DFT results

clean (110) surface of tungsten, reaction SiH2(NEt2)2 → SiH2(NEt2)* + NEt2* (SiH2(NEt2)2 = bis(diethylamino)silane) at a full inhibitor layer of butanethiol (bound by BuSH → C4H9S* + ½ H2; 6.1 per nm²), 1.48 nm² cell by optB88-vdW//r2SCAN+rVV10 (remark: not checked against measurements; from a constrained structure, not a true saddle; the inhibitors move aside, over an unknown barrier) → transition-state energy relative to the separated reactants 8.87 eV, activation energy E_a referenced to the adsorbed state 9.53 eV, shift of the transition-state energy by the inhibitor, inhibited less uninhibited surface, each at its best site 11.89 eV
bare W-terminated (0001) WC, reaction Hf(NEtMe)4 → C12H31HfN4* + H* (by C-H scission; Hf(NEtMe)4 = tetrakis(ethylmethylamido)hafnium), 0.88 nm² cell by optB88-vdW//r2SCAN+rVV10 (remark: r2SCAN+rVV10 missed its lab check on barriers; crowded by its periodic images) → transition-state energy relative to the separated reactants -3.12 eV
Si0.5Ge0.5(100) with Si–Ge dimers each carrying OH on the Si and H on the Ge, the OH alternating sides along the row, reaction MoF6 → MoF6* (in which the surface's Si-Ge bond parts), 1.22 nm² cell by rev-vdW-DF2//r2SCAN+rVV10 (remark: r2SCAN+rVV10 missed its lab check on barriers; a spin crossing wasn't calculated; its electronic state is in doubt; one random arrangement of the alloy; the path was followed in a higher electronic state) → transition-state energy relative to the separated reactants -0.17 eV
clean (111) surface of copper, reaction NiCp2 → C10H9Ni* + H* (by C-H scission; NiCp2 = bis(cyclopentadienyl)nickel) at a full inhibitor layer of aniline (bound by aniline → C6H6N* + ½ H2; 5.4 per nm²), less one molecule per cell,, 1.48 nm² cell by r2SCAN+rVV10 (remark: not checked against measurements) → transition-state energy relative to the separated reactants 2.21 eV, activation energy E_a referenced to the adsorbed state 2.76 eV, shift of the transition-state energy by the inhibitor, inhibited less uninhibited surface, each at its best site 2.19 eV, reaction energy with the products still adsorbed, referenced to the separated reactants 1.66 eV
Si(100)-(2×1) surface with one NH2 and one H per dimer and all NH2 groups aligned on one side of the row, reaction [C4H9S]* + Hf(NMe2)4 → NMe2* + [C4H9S]Hf(NMe2)3 (Hf(NMe2)4 = tetrakis(dimethylamido)hafnium) at a full inhibitor layer of butanethiol (bound by BuSH + NH2* → C4H9S* + NH3; 3.4 per nm²), 1.18 nm² cell by rev-vdW-DF2//r2SCAN+rVV10 (remark: not checked against measurements) → transition-state energy relative to the separated reactants 1.62 eV, activation energy E_a referenced to the adsorbed state 2.22 eV, reaction energy with the products still adsorbed, referenced to the separated reactants -0.89 eV, energy of the separated products relative to the separated reactants 0.03 eV
pristine (100) surface of TiN, reaction [C6H5O]* + Ru(tmm)(CO)3 → [C6H5O]Ru(tmm)(CO)2* + CO (Ru(tmm)(CO)3 = tricarbonyl(trimethylenemethane)ruthenium) at a full inhibitor layer of phenol (bound by phenol → C6H5O* + ½ H2; 5.6 per nm²), less one molecule per cell,, 1.78 nm² cell by r2SCAN+rVV10 (remark: not checked against measurements; from a constrained structure, not a true saddle) → transition-state energy relative to the separated reactants 6.56 eV, activation energy E_a referenced to the adsorbed state 7.33 eV
clean (0001) surface of ruthenium, reaction HfCp(NMe2)3 → C11H22HfN3* + H* (by C-H scission; HfCp(NMe2)3 = (cyclopentadienyl)tris(dimethylamido)hafnium) at a full inhibitor layer of (dimethylamino)dimethyl(octyl)silane (bound by SiMe2(nOct)(NMe2) → SiC12H28N* + ½ H2; 1.9 per nm²), less one molecule per cell,, 1.57 nm² cell by r2SCAN+rVV10 (remark: not checked against measurements; the reference layer relaxed to a lower form) → transition-state energy relative to the separated reactants -0.33 eV, activation energy E_a referenced to the adsorbed state 1.00 eV, shift of the transition-state energy by the inhibitor, inhibited less uninhibited surface, each at its best site 2.73 eV, reaction energy with the products still adsorbed, referenced to the separated reactants -1.10 eV
bare Co(0001), reaction MoO2Cl2 → MoO2Cl2* (between the inhibitors) at a full inhibitor layer of butanal (bound by butanal → C4H7O* + ½ H2; 6.1 per nm²), less one molecule per cell,, 1.47 nm² cell by rev-vdW-DF2//r2SCAN+rVV10 (remark: not checked against measurements; the inhibitors move aside, over an unknown barrier; the reference layer relaxed to a lower form; the top may be a constrained point on the way into the layer) → transition-state energy relative to the separated reactants 0.30 eV, activation energy E_a referenced to the adsorbed state 0.68 eV
OH-terminated hexagonal La2O3(0001) at a coverage of 10.0 OH nm⁻², reaction MoO2Cl2 → MoO2Cl* + Cl* at a full inhibitor layer of butanethiol (bound by BuSH + OH* → C4H9S* + H2O; 5.8 per nm²), less one molecule per cell,, 1.20 nm² cell by optB88-vdW//r2SCAN+rVV10 (remark: not checked against measurements; the slab has a lower form; the surface has many forms, and lower ones may exist; the top may be a constrained point on the way into the layer; the top of the way in, as none of the reaction's own was located) → transition-state energy relative to the separated reactants -0.51 eV, shift of the transition-state energy by the inhibitor, inhibited less uninhibited surface, each at its best site 2.32 eV
a-HfO2 with an OH site density of 6.7 sites/nm², reaction HfCl4 → HfCl3* + Cl* at a full inhibitor layer of FC6H4NH2 (bound by FC6H4NH2 + OH* → C6H5NF* + H2O; 3.3 per nm²), less one molecule per cell,, 1.19 nm² cell by optB88-vdW//r2SCAN+rVV10 (remark: not checked against measurements; one patch of a glass that a learned potential made) → transition-state energy relative to the separated reactants -1.40 eV, activation energy E_a referenced to the adsorbed state 1.17 eV, shift of the transition-state energy by the inhibitor, inhibited less uninhibited surface, each at its best site 0.60 eV, reaction energy with the products still adsorbed, referenced to the separated reactants -1.67 eV
4H-SiC(0001) surface with one OH group bonded to each topmost Si, reaction Ru(PhEt)(Et-chd) → Ru(PhEt)* + Et-chd (with further changes of bonds; Ru(PhEt)(Et-chd) = (1-ethyl-1,4-cyclohexadiene)(ethylbenzene)ruthenium), 0.98 nm² cell by rev-vdW-DF2//r2SCAN+rVV10 (remark: r2SCAN+rVV10 missed its lab check on barriers; a lower path may exist; from a constrained structure, not a true saddle; on the hexagonally stacked one of this polytype's two terraces) → transition-state energy relative to the separated reactants 2.05 eV
clean (111) surface of iridium, reaction Ru(EtCp)2 → C14H17Ru* + H* (by C-H scission; Ru(EtCp)2 = bis(ethylcyclopentadienyl)ruthenium) at a full inhibitor layer of (dimethylamino)trimethylsilane (bound by SiMe3(NMe2) → SiC5H14N* + ½ H2; 1.9 per nm²), 1.59 nm² cell by optB88-vdW//r2SCAN+rVV10 (remark: not checked against measurements) → transition-state energy relative to the separated reactants 0.69 eV, activation energy E_a referenced to the adsorbed state 1.72 eV, shift of the transition-state energy by the inhibitor, inhibited less uninhibited surface, each at its best site 2.15 eV, reaction energy with the products still adsorbed, referenced to the separated reactants -0.08 eV
a-Si3N4 with 4.3 NH2/nm² and 4.3 NH/nm², reaction [C9H21NO3Si]H* + Hf(NMe2)4 → [C9H21NO3Si]Hf(NMe2)3* + HNMe2 (Hf(NMe2)4 = tetrakis(dimethylamido)hafnium) at a full inhibitor layer of (3-aminopropyl)triethoxysilane (bound by APTES → SiC9H22NO3* + H*; 1.7 per nm²), less one molecule per cell,, 1.16 nm² cell by HSE06-D3(BJ)//r2SCAN+rVV10 (remark: not checked against measurements; its edge-sharing tetrahedra may be unusually reactive; one patch of a glass that a learned potential made; the slab has a lower form) → transition-state energy relative to the separated reactants 0.60 eV, activation energy E_a referenced to the adsorbed state 1.62 eV, reaction energy with the products still adsorbed, referenced to the separated reactants -0.06 eV, energy of the separated products relative to the separated reactants -0.41 eV
a-Al2O3 with an OH site density of 7.2 sites/nm², reaction O-H* + InMe3 → O-InMe2* + CH4 (InMe3 = trimethylindium) at a full inhibitor layer of aniline (bound by aniline + OH* → C6H6N* + H2O; 4.5 per nm²), 1.11 nm² cell by HSE06-D3(BJ)//r2SCAN+rVV10 (remark: not checked against measurements; one patch of a glass that a learned potential made; the slab has a lower form) → transition-state energy relative to the separated reactants 1.01 eV, activation energy E_a referenced to the adsorbed state 1.55 eV, shift of the transition-state energy by the inhibitor, inhibited less uninhibited surface, each at its best site 1.84 eV, reaction energy with the products still adsorbed, referenced to the separated reactants 0.26 eV, energy of the separated products relative to the separated reactants -1.49 eV
Co native oxide surface model: wurtzite CoO(0001), 5.7 OH/nm², all bridging, reaction O-H* + Hf(NMe2)4 → O-Hf(NMe2)3* + HNMe2 (Hf(NMe2)4 = tetrakis(dimethylamido)hafnium) at a full inhibitor layer of ethanol (bound by EtOH + OH* → C2H5O* + H2O; 5.7 per nm²), less one molecule per cell,, 1.40 nm² cell by r2SCAN+rVV10 (remark: not checked against measurements) → transition-state energy relative to the separated reactants 0.82 eV, activation energy E_a referenced to the adsorbed state 1.49 eV, reaction energy with the products still adsorbed, referenced to the separated reactants -0.12 eV, energy of the separated products relative to the separated reactants -0.08 eV
model SiOCH: methylated a-SiO2, 2.8 Si-CH3 nm⁻², 1.4 OH nm⁻², reaction Ru(tmm)(CO)3 → Ru(tmm)(CO)2* + CO (Ru(tmm)(CO)3 = tricarbonyl(trimethylenemethane)ruthenium) at a full inhibitor layer of (3-aminopropyl)triethoxysilane (bound by APTES + H* → SiC7H18NO2* + C2H6O; 0.7 per nm²), 1.45 nm² cell by r2SCAN+rVV10 (remark: not checked against measurements; one patch of a glass that a learned potential made; the slab may have a lower form) → transition-state energy relative to the separated reactants 1.30 eV, activation energy E_a referenced to the adsorbed state 1.95 eV, shift of the transition-state energy by the inhibitor, inhibited less uninhibited surface, each at its best site 0.10 eV, reaction energy with the products still adsorbed, referenced to the separated reactants 1.22 eV, energy of the separated products relative to the separated reactants 1.44 eV
non-crystalline RuO2 skin on Ru(0001) carrying 3.8 OH groups per nm² (native oxide of ruthenium, modelled), reaction Ru(EtCp)2 → C14H17Ru* + H* (by C-H scission; Ru(EtCp)2 = bis(ethylcyclopentadienyl)ruthenium) at a full inhibitor layer of acetic acid (bound by AcOH + OH* → C2H3O2* + H2O; 3.8 per nm²), 1.57 nm² cell by rev-vdW-DF2//r2SCAN+rVV10 (remark: not checked against measurements; an unconfirmed saddle; its electronic state is in doubt; one patch of a glass that a learned potential made) → transition-state energy relative to the separated reactants 0.99 eV, activation energy E_a referenced to the adsorbed state 1.92 eV, shift of the transition-state energy by the inhibitor, inhibited less uninhibited surface, each at its best site 1.18 eV
clean (111) surface of platinum, reaction Ru(tmm)(CO)3 → C7H5O3Ru* + H* (by C-H scission; Ru(tmm)(CO)3 = tricarbonyl(trimethylenemethane)ruthenium) at a full inhibitor layer of butylphosphonic acid (bound by BuPO3H2 → PC4H10O3* + ½ H2; 4.8 per nm²), 1.67 nm² cell by rev-vdW-DF2//r2SCAN+rVV10 (remark: not checked against measurements; from a constrained structure, not a true saddle) → transition-state energy relative to the separated reactants 5.59 eV, activation energy E_a referenced to the adsorbed state 5.90 eV, shift of the transition-state energy by the inhibitor, inhibited less uninhibited surface, each at its best site 7.92 eV
amorphous WO3 with 4.1 OH per nm² (a model of tungsten's native oxide), reaction O-H* + MoO2Cl2 → O-MoO2Cl* + HCl at a full inhibitor layer of trimethoxy(propyl)silane (bound by Si(nPr)(OMe)3 + H* → SiC5H13O2* + CH4O; 2.0 per nm²), 1.46 nm² cell by optB88-vdW//r2SCAN+rVV10 (remark: not checked against measurements; from a constrained structure, not a true saddle; one patch of a glass that a learned potential made) → transition-state energy relative to the separated reactants 0.45 eV, activation energy E_a referenced to the adsorbed state 1.20 eV, shift of the transition-state energy by the inhibitor, inhibited less uninhibited surface, each at its best site 0.72 eV
clean (110) surface of molybdenum, reaction MoCl5 → MoCl4* + Cl* at a full inhibitor layer of butyltrihydroxysilane (bound by Si(nBu)(OH)3 → SiC4H11O3* + ½ H2; 5.2 per nm²), less one molecule per cell,, 1.54 nm² cell by optB88-vdW//r2SCAN+rVV10 (remark: not checked against measurements; the reference layer relaxed to a lower form; the top is only an upper limit; the top may be a constrained point on the way into the layer) → transition-state energy relative to the separated reactants -0.21 eV
Mo native oxide, modeled as a-MoO3 with 4.1 OH/nm², reaction O-H* + Ru(EtCp)2 → O-Ru(EtCp)* + EtCpH (Ru(EtCp)2 = bis(ethylcyclopentadienyl)ruthenium) at a full inhibitor layer of ethanol (bound by EtOH + OH* → C2H5O* + H2O; 3.4 per nm²), less one molecule per cell,, 1.46 nm² cell by HSE06-D3(BJ)//r2SCAN+rVV10 (remark: not checked against measurements; from a constrained structure, not a true saddle; one patch of a glass that a learned potential made) → transition-state energy relative to the separated reactants 0.86 eV, shift of the transition-state energy by the inhibitor, inhibited less uninhibited surface, each at its best site 1.01 eV
clean (111) surface of rhodium, reaction HfCl4 → HfCl3* + Cl* at a full inhibitor layer of butanethiol (bound by BuSH → C4H9S* + ½ H2; 7.0 per nm²), less one molecule per cell,, 0.99 nm² cell by optB88-vdW//r2SCAN+rVV10 (remark: not checked against measurements; its electronic state is in doubt; r2SCAN+rVV10's magnetism here may be an artefact; the inhibitors move aside, over an unknown barrier; the reference layer relaxed to a lower form; the top may be a constrained point on the way into the layer) → transition-state energy relative to the separated reactants 2.95 eV, shift of the transition-state energy by the inhibitor, inhibited less uninhibited surface, each at its best site 4.85 eV
clean CoSi2(111) terminated by a Si-Co-Si trilayer, reaction Hf(NMe2)4 → Hf(NMe2)3* + NMe2* (Hf(NMe2)4 = tetrakis(dimethylamido)hafnium) at a full inhibitor layer of butanethiol (bound by BuSH → C4H9S* + H*; 3.6 per nm²), less one molecule per cell,, 1.10 nm² cell by r2SCAN+rVV10 (remark: not checked against measurements; an unconfirmed saddle) → transition-state energy relative to the separated reactants 0.24 eV, activation energy E_a referenced to the adsorbed state 1.32 eV, shift of the transition-state energy by the inhibitor, inhibited less uninhibited surface, each at its best site 3.56 eV